Calculations on the MoI4 adsorbate on the silicon-terminated (110) face of Mo3Si already covered by 8.9 additional silicon atoms per square nanometer (lateral cell area: 1.35 nm²) with optB88-vdW//rev-vdW-DF2 (remark: the same calculation in rev-vdW-DF2 missed its lab check on clean surfaces; it may split as it lands) yield a change in adsorption energy from the clean surface (positive if weaker) of 1.24 eV.
With r²SCAN, we obtain for a C-on-As substitution neighboring antisite Ga on the As sublattice (CAs–GaAs) in AsGa (charge -1, Cs symmetry, local vibrational mode: the 3rd highest of 3) (remark: the structure may be metastable in r2SCAN; may depend on the cell's size and k-points) a share of the mode's kinetic energy (on the defect's C) of 0.94, a share of the mode's kinetic energy (on a Ga 2.06 Å from the defect's C, the higher in share of 2 such) of 0.03, a share of the mode's kinetic energy (on a Ga 2.06 Å from the defect's C, the lower in share of 2 such) of 0.03 and an angle of the motion from a ⟨110⟩ direction (for the defect's C) of 0 degrees.
Calculations on the reaction Si-O + H2S → Si-SH + H-O of one molecule with one Si-O bond in amorphous SiO2 with one OH group to six Si (modelled as Si36O75H6) (at one 1.59 Å bond picked as typical, with the attacked Si bonded to 4 O, and the leaving O to 2 Si at an angle of 172° to the bond, in the product) with r2SCAN+rVV10 (remark: the glass is a bond-switching model; the attacked bond doesn't fully break) yield a distance from the attacked Si to the leaving O of 1.93 Å, a distance from the attacked Si to the molecule's S of 2.20 Å, a distance from the molecule's S to the transferred H of 3.63 Å and a distance from the leaving O to the transferred H of 0.98 Å.
Calculations on the first saddle point along the reaction coordinate for In–P cleavage by OH⁻ in water (InP modeled as an In(OH)2(H2O)-PH2 cluster) (no further explicit waters, etchant at 1 mol/L, hydrolysis; at this point: In-O forms and In-P breaks) with ωB97M-V/SMD//B3LYP-D4 yield a In-P Wiberg bond order (bond to the leaving group) of 0.15, an intrinsic atomic orbital charge on the central In of 1.57 e, an intrinsic atomic orbital charge on the leaving P of -0.62 e and a In-O Wiberg bond order (forming bond) of 0.29.
With harmonic transition-state theory on r2SCAN+rVV10//rev-vdW-DF2, we obtain for the reaction Ti(CH3)2Cp2* → Ti(CH3)2(Cp)* + (Cp)* on Si-terminated C54-TiSi2(111) precovered with 8.8 Si per nm² (lateral cell area: 1.82 nm²) (remark: the same calculation in rev-vdW-DF2 missed its lab check on clean surfaces' barriers; the search may have missed a lower arrangement of the layer; may be too fast, as any rise to the separated fragments isn't counted) a log10 of the reaction probability per collision from the gas (300 °C) of -9.4.
With PBEsol, we obtain for Sb at the Σ13 (320)[001] symmetric tilt grain boundary in fcc Cu (one segregated atom for every 0.69 nm² of boundary) (remark: the same calculation in r2SCAN missed its lab check) a segregation energy from a substitutional site in bulk Cu (negative if bound) (most stable site) of -0.99 eV.
Calculations on W on Hf's site in HfO2 (space group Pca21) (charge -3, spin 1/2, about C1 symmetry, nucleus: O with 1 W at 2.03 Å and 3 Hf at 2.04 to 2.86 Å, 2.03 Å from the atom with the most spin) with PBEsol on HSE06 geometries (remark: the electron may be partly the host's own) yield an isotropic ¹⁷O hyperfine coupling a of 1.62 MHz, an axial ¹⁷O hyperfine coupling b (A∥ = a + 2b) of -7.01 MHz and a net spin on the atom (in its Voronoi cell) of 0.062 electrons.
Calculations on the band of the antisymmetric N-H stretch of hydrogen-bonded NH2 bonded to Si (one mode per cell) at the reacting site after the step N-H* + N-Hf(NH2)3* → (N)2Hf(NH2)2* + NH3 (earlier: HfCl4 binds at N-H and loses Cl as HCl, then NH3 replaces the grafted group's Cl with NH2, releasing HCl (three times)) on β-Si3N4(0001) (NH2: 6.0 nm⁻², NH: 6.0 nm⁻²) (A_cell = 1.5 nm²) with rev-vdW-DF2 (remark: the product may have lower forms) yield a mean length of the stretching bonds of 1.026 Å.
With r²SCAN, we obtain for a-In-Ga-Zn-O (In:Ga:Zn = 2:3:1) containing an Cl_i defect (charge -1, as a chloride ion, with Cl bonded to Zn at 2.40 Å, In at 2.50 Å) (remark: a learned potential made the glass) a highest harmonic wavenumber of the defect's atoms, with the host held of 272 cm-1 and a Bader charge of that Cl of -0.65 e.
With ωB97X-D3(BJ), we obtain for gaseous Pt(CO)2(thf) (name: dicarbonyl(tetrahydrofuran)platinum) a zero-point energy of 3.677 eV.
With r2SCAN on r2SCAN+rVV10 geometries, we obtain for a surface N atom (bonded to H and Si, and to C of the adsorbate; 1.2 Å below the adsorbate-free surface's top heavy atom) beside reacted CF3COOH (inserted into a surface Si-N bond) on a-Si2N2O terminated by NH2 (1.7 nm⁻²), OH (3.4 nm⁻²) and NH (3.4 nm⁻²) (adsorbate coverage of 0.85 per nm²) (remark: one small patch, and a learned potential made the glass; the surface is metastable, as it has a lower form; other products may be lower) a Bader charge of N (ground state) of -1.61 e and a Bader charge of N (with the core hole, counting its charge) of -1.41 e.
With r2SCAN+rVV10 on rescaled r2SCAN geometries, we obtain for a P interstitial (P(i)) in HfN (space group Fm-3m) (most stable, P replaces an N atom and kicks it out, 1 N around P, host N displaced off lattice sites, μ_P from PH3 decomposing to give off H2) (remark: not checked against measurements; the small cell strains the interstitial, raising its energy) a solution energy (without zero-point energy) of 6.14 eV and a solution energy (with zero-point energy from r2SCAN) of 5.99 eV.